DFT results

A neutral P vacancy (V_P) (site 2 of 3) in triclinic Ga2Al2NP3 (No. 1) (32-atom cell, from the pure elements) was studied in MS-PBEl (remark: doubtful: it includes the strain energy of another functional's geometry), where its ΔEf equals 2.65 eV. A neutral As vacancy (V_As) (site 1 of 2) in trigonal Ga6PAs5 (No. 157) (36-atom cell, from the pure elements) was studied in PET-OMat-S (machine-learned potential), where its ΔEf equals 2.90 eV.